VO(PO4) (P4/n); r²SCAN+rVV10; bulk modulus 44.8 GPa
sodium magnesium phosphate (Pnma, orthorhombic); r²SCAN; EFG tensor eigenvalue Vzz for Na 1.45 ×10²¹ V/m²; ηQ(Na) 0.29; magnitude of CQ(Na) 3.64 MHz; highest NQR transition frequency for Na 1.85 MHz; EFG tensor eigenvalue Vzz for Mg 1.49 ×10²¹ V/m²; ηQ(Mg) 0.56